Simulation summary

compound & case & method & remark & result \\
\hline
Mg_3 on clean Si(100)-p(2×2) with buckled dimers & best structure from the search, no reaction with the substrate & rev-vdW-DF2 & the same calculation in r2SCAN+rVV10 missed its lab check; a cluster fell apart in this method; the heaped form may be barely stable, or a saddle & energy per atom relative to the bulk metal -0.24 eV; binding energy per atom against free atoms (positive if bound) 1.61 eV \\
Co_2 cluster on 1L-MoTe$_2$ & best structure from the search, no reaction with the substrate & r2SCAN+rVV10 & this method missed its lab check; an atom lies within the surface; a much lower form may have been missed; rests on an intact structure that is metastable against reacting with the surface; the flat form isn't level; the reference is hcp Co, though this method puts fcc lower & energy per atom relative to the bulk metal 1.85 eV \\
2-atom Zn cluster on bare C54 TiSi$_2$, (001) face & minimum-energy geometry found, adsorbate–surface reaction allowed & r2SCAN+rVV10 & this method missed its lab check; it reacts with the surface, and a lower structure may well be missing; the thin slab distorts; the surface is metastable, as it has a lower form & energy per atom relative to the bulk metal 0.10 eV; binding energy per atom against free atoms (positive if bound) 1.59 eV \\
Re_5 cluster on 1L-MoS$_2$ & best structure from the search, no reaction with the substrate & r2SCAN+rVV10 & this method missed its lab check & energy per atom relative to the bulk metal 3.41 eV; binding energy per atom against free atoms (positive if bound) 4.55 eV \\